Computed values

DFT-r2SCAN gives Nb4Mo2Ge3C3 in C2/c an electrons per atom (filled shells, Ge 4p) of 2.7, a band centre from the Fermi level (filled shells, Ge 4p) of -3.48 eV, an electrons per atom (filled shells, C 2p) of 3.1 and a band centre from the Fermi level (filled shells, C 2p) of -4.99 eV. DFT-r2SCAN gives Ba2Au5Ga2 in P4/mmm an electrons per atom (filled shells, Ga 4p) of 2.6 and a band centre from the Fermi level (filled shells, Ga 4p) of -3.11 eV. DFT-r2SCAN predicts that GdRb2F6 in P-62m, No. 189 has an electrons per atom (filled shells, F 2p) of 5.6 and a band centre from the Fermi level (filled shells, F 2p) of -1.26 eV. r²SCAN+U predicts that NiSeO2 in P1, No. 1 has an electrons per atom (filled shells, Ni 3d) of 8.2, a band centre from the valence band top (filled shells, Ni 3d) of -3.88 eV, an electrons per atom (filled shells, Se 4p) of 3.0, a band centre from the valence band top (filled shells, Se 4p) of -3.68 eV, an electrons per atom (filled shells, O 2p) of 4.9 and a band centre from the valence band top (filled shells, O 2p) of -3.97 eV. DFT-r2SCAN predicts that AuPdIrLa2 in P4/nmm, No. 129 has an electrons per atom (filled shells, La 5d) of 2.0, a band centre from the Fermi level (filled shells, La 5d) of -2.56 eV, an electrons per atom (filled shells, La 4f) of 0.2, a band centre from the Fermi level (filled shells, La 4f) of -1.89 eV, an electrons per atom (filled shells, Ir 5d) of 8.1 and a band centre from the Fermi level (filled shells, Ir 5d) of -2.11 eV. DFT-r2SCAN predicts that Rh2SrGe in Cmcm, No. 63 has an electrons per atom (filled shells, Rh 4d) of 8.6, a band centre from the Fermi level (filled shells, Rh 4d) of -2.32 eV, an electrons per atom (filled shells, Ge 4s) of 1.4, a band centre from the Fermi level (filled shells, Ge 4s) of -9.22 eV, an electrons per atom (filled shells, Ge 4p) of 2.8 and a band centre from the Fermi level (filled shells, Ge 4p) of -3.45 eV. DFT-r2SCAN gives GaIn4Mg2 in P1, No. 1 an electrons per atom (filled shells, In 5s) of 1.3, a band centre from the Fermi level (filled shells, In 5s) of -4.96 eV, an electrons per atom (filled shells, In 5p) of 2.2, a band centre from the Fermi level (filled shells, In 5p) of -3.43 eV, an electrons per atom (filled shells, Ga 4s) of 1.4 and a band centre from the Fermi level (filled shells, Ga 4s) of -5.15 eV. r²SCAN+rVV10 gives C10H9NO5S in P-1, No. 2 an electrons per atom (filled shells, C 2p) of 2.7, a band centre from the valence band top (filled shells, C 2p) of -4.50 eV, an electrons per atom (filled shells, H 1s) of 0.7, a band centre from the valence band top (filled shells, H 1s) of -5.04 eV, an electrons per atom (filled shells, O 2p) of 4.6 and a band centre from the valence band top (filled shells, O 2p) of -3.07 eV.